formula  space group  system  method  remark  phonon frequency at 50% thermal conductivity accumulation [THz]  MFP at the 50% point of the phonon thermal conductivity accumulation function [nm]
4H-SiC  P63mc  Co on Si's site, 4H polytype, hexagonal (h) Si site, charge +1, no free-carrier scattering, 1e20 defects/cm³, 300 K, relaxation-time approximation  PBEsol (partly with r2SCAN force constants) + T-matrix and Boltzmann transport  the same calculation in r2SCAN missed its lab check on dopants that give free carriers; the defect's scattering is probably a little low; from a small supercell, whose images affect the defect strongly  3.2  1300
alpha-Al2O3  R-3c, No. 167  chlorine dopant on an oxygen site, BTE-RTA, T = 300 K, q = +1, n_def = 1e20 cm⁻³, carrier-phonon scattering not included  r2SCAN + T-matrix and Boltzmann transport  this method missed its lab check on dopants that give free carriers; the defect's scattering is probably a little low  4.4  63
wurtzite AlN  P63mc, No. 186  iron at an interstitial site, 300 K, defect conc. 1E20/cm3, q = +1, 3 unpaired e⁻, relaxation-time approx., excl. free-carrier scattering  PBEsol (partly with r2SCAN force constants) + T-matrix and Boltzmann transport  the same calculation in r2SCAN missed its lab check on dopants that give free carriers; the defect's scattering is probably a little low; leaves out scattering by the defect's spin or reorientation  3.2  320
cubic BAs  F-43m  interstitial Mg, charge +2, no free-carrier scattering, 1e20 defects/cm³, 300 K, relaxation-time approximation  PBEsol (partly with r2SCAN force constants) + T-matrix and Boltzmann transport  the same calculation in r2SCAN missed its lab check on dopants that give free carriers; from a small supercell, whose images affect the defect strongly  2.8  570